AlN₅Sc₃Y (I4mm, No. 107) by DFT-HSE06 => theoretical band gap 1.1 eV
CuLuSi (P6₃mc, No. 186) by mTASK => theoretical band gap 0.0 eV